DFT results

Y2Pd9Te (P4/mmm), Pt substituting for Pd (site 2 of 4), 1 in 36; r²SCAN; unit-cell edge length a 4.084 angstrom; unit-cell edge length c 12.23 angstrom; mean distance between the dopant and its 12 nearest neighbours 2.893 angstrom; relative variation of the volume per atom 0.019 %
MgGa2Te4 (#166); HSE06+D3; unit-cell edge length a 4.216 angstrom; unit-cell edge length c 42.14 angstrom; density ρ 5.176 g/cm³; avg. NN distance r_NN 2.625 angstrom; average interlayer spacing 14.05 angstrom
RbPO2H2 (Pnma), Cs substituting for Rb, 25% Cs; HSE; unit-cell edge length a 8.314 angstrom; b-axis lattice constant 6.474 angstrom; unit-cell edge length c 7.870 angstrom; mean distance between the dopant and its 13 nearest neighbours 3.324 angstrom; relative variation of the volume per atom 4.111 %
Cd2Zn2SeTe3 (#156), Bi_Te (site 2 of 3), 1 out of 12; r²SCAN; unit-cell edge length a 4.367 angstrom; unit-cell edge length c 14.69 angstrom; mean distance between the dopant and its 4 nearest neighbours 2.782 angstrom; relative variation of the volume per atom 0.086 %
2H delafossite copper aluminum dioxide, Te_Cu, 1 out of 8; r²SCAN; unit-cell edge length a 2.841 angstrom; unit-cell edge length c 11.61 angstrom; mean distance between the dopant and its 2 nearest neighbours 2.097 angstrom; relative variation of the volume per atom 2.487 %
Zr3Ti3NiSb2 (#157); r²SCAN; unit-cell edge length a 7.404 angstrom; unit-cell edge length c 3.680 angstrom
L12-ordered CoPt3, Li_Pt, 1 out of 24; GGA-PBEsol; unit-cell edge length a 3.819 angstrom; mean distance between the dopant and its 12 nearest neighbours 2.673 angstrom; relative variation of the volume per atom -0.851 %
InGaAl2N4 (#38), As_N (next to 2 Al and 2 Ga), 1 out of 32; r²SCAN; unit-cell edge length a 3.240 angstrom; b-axis lattice constant 6.514 angstrom; unit-cell edge length c 9.198 angstrom; mean distance between the dopant and its 4 nearest neighbours 2.321 angstrom; relative variation of the volume per atom 2.282 %